formula, symmetry, theory, lowest optical-branch frequency at the BZ center (negative for an imaginary mode) [1/cm], "orientationally averaged electronic relative permittivity ε_r,∞", mean long-wavelength refractive index, extraordinary minus ordinary refractive index
CsNbO3, No. 99, r²SCAN, 88.86, 3.914, 1.978, -0.252